Calculated properties

formula & space group & method & shear modulus [GPa] & Young's modulus [GPa] \\
\hline
YRh3B2 & P6/mmm, No. 191 & r2SCAN & 113.6 & 292 \\
lithium hexafluorobismuthate (LiBiF6) & R-3, No. 148 & r2SCAN & 19 & 43 \\
Ir2SbAsTe2 & Pc & r2SCAN & 92.5 & 227 \\
orthorhombic neodymium chromite & - & PBE & 87 & 223 \\